Simulation summary

Task: estimate the PBEsol result for In3P2As (space group Cm) (-1% biaxial strain in the (001) plane).
Answer: longest distance from P to its first shell of neighbours 2.568 Å and strain normal to the (001) plane 0.710 %

Task: estimate the PBEsol result for InGa<sub>5</sub>P<sub>3</sub>As<sub>3</sub> (space group Cm) (-2.25% biaxial strain in the (001) plane).
Answer: longest distance from P to its first shell of neighbours 2.503 Å and strain normal to the (001) plane 1.687 %

Q: What does PBE give for InGaP2 (space group Cm) (+0.75% uniaxial strain along [100])?
A: The longest distance from P to its first shell of neighbours is 2.571 Å and the mean transverse strain is -0.179 %.

Task: estimate the PBEsol result for BaMoP<sub>2</sub>O<sub>8</sub> (space group C2/m) (+1% biaxial strain in the (001) plane).
Answer: longest distance from P to its first shell of neighbours 1.565 Å and strain normal to the (001) plane -0.834 %

Q: What does PBEsol give for Ga<sub>5</sub>AlP<sub>6</sub> (space group Pm) (-1.5% biaxial strain in the (001) plane)?
A: The longest distance from P to its first shell of neighbours is 2.361 Å and the strain normal to the (001) plane is 0.734 %.

Task: estimate the PBEsol result for BaEuNi<sub>4</sub>P<sub>4</sub> (space group C2/m) (-1.2% biaxial strain in the (100) plane).
Answer: longest distance from P to its first shell of neighbours 2.270 Å and strain normal to the (100) plane 2.185 %

Task: estimate the PBEsol result for Ca<sub>3</sub>PSb (space group Pmm2) (-1.5% biaxial strain in the (010) plane).
Answer: longest distance from P to its first shell of neighbours 2.867 Å and strain normal to the (010) plane 0.886 %

Q: What does PBE give for murashkoite (FeP) (-2% biaxial strain in the (010) plane)?
A: The longest distance from P to its first shell of neighbours is 2.587 Å and the strain normal to the (010) plane is 1.995 %.

Q: What does PBEsol give for MnP-type CrP (+1.5% biaxial strain in the (001) plane)?
A: The longest distance from P to its first shell of neighbours is 2.606 Å and the strain normal to the (001) plane is -0.944 %.

Q: What does PBE give for olivine LiMnPO<sub>4</sub> (+2.4% biaxial strain in the (001) plane)?
A: The longest distance from P to its first shell of neighbours is 1.576 Å and the strain normal to the (001) plane is -1.300 %.

Task: estimate the PBEsol result for PdZnP<sub>4</sub> (space group Pc) (-1% uniaxial strain along [001]).
Answer: longest distance from P to its first shell of neighbours 2.428 Å and mean transverse strain 0.260 %

Task: estimate the PBE result for MnCoP (space group Pnma) (-0.75% biaxial strain in the (001) plane).
Answer: longest distance from P to its first shell of neighbours 2.507 Å and strain normal to the (001) plane 0.531 %

Q: What does PBEsol give for ordered Ga<sub>0.5</sub>Al<sub>0.5</sub>P (space group Pmc2<sub>1</sub>)?
A: The longest distance from P to its first shell of neighbours is 2.374 Å.

Q: What does PBEsol give for AgInPBr (space group I2<sub>1</sub>2<sub>1</sub>2<sub>1</sub>) (at 4 GPa)?
A: The longest distance from P to its first shell of neighbours is 2.425 Å and the change in volume is -8.798 %.

Task: estimate the PBEsol result for Mg<sub>3</sub>PAs (space group Pmm2) (+3% biaxial strain in the (001) plane).
Answer: longest distance from P to its first shell of neighbours 2.684 Å and strain normal to the (001) plane -1.646 %

Q: What does PBEsol give for WP2 (space group C2/m) (-2% biaxial strain in the (100) plane)?
A: The longest distance from P to its first shell of neighbours is 2.764 Å and the strain normal to the (100) plane is 1.322 %.

Q: What does PBEsol give for InSbPAs (space group Pmm2) (-0.75% biaxial strain in the (010) plane)?
A: The longest distance from P to its first shell of neighbours is 2.921 Å and the strain normal to the (010) plane is 0.315 %.

Q: What does PBEsol give for In2Al3P5 (space group Imm2) (+2% biaxial strain in the (100) plane)?
A: The longest distance from P to its first shell of neighbours is 2.575 Å and the strain normal to the (100) plane is -1.252 %.

Q: What does PBE give for Al<sub>3</sub>PAs<sub>2</sub> (space group Imm2)?
A: The longest distance from P to its first shell of neighbours is 2.411 Å.

Task: estimate the PBEsol result for monoclinic B2 Mn1 Ni1 P2 (space group No. 6) ((010) in-plane biaxial strain of +2.4%).
Answer: longest distance from P to its first shell of neighbours 2.445 Å and strain normal to the (010) plane -2.243 %

Task: estimate the PBEsol result for AlB<sub>2</sub>P<sub>2</sub>As (space group Imm2).
Answer: longest distance from P to its first shell of neighbours 2.036 Å

Q: What does LDA give for Ga2PAs (space group Pm) (+2.4% biaxial strain in the (010) plane)?
A: The longest distance from P to its first shell of neighbours is 2.418 Å and the strain normal to the (010) plane is -1.176 %.

Task: estimate the rev-vdW-DF2 result for MnPS3 (space group C2/m) (+0.8% biaxial strain in the (001) plane).
Answer: longest distance from P to its first shell of neighbours 2.207 Å and strain normal to the (001) plane -0.327 %

Q: What does rev-vdW-DF2 give for CrMnP2S6 (space group C2) (+1.5% biaxial strain in the (001) plane)?
A: The longest distance from P to its first shell of neighbours is 2.197 Å and the strain normal to the (001) plane is -0.806 %.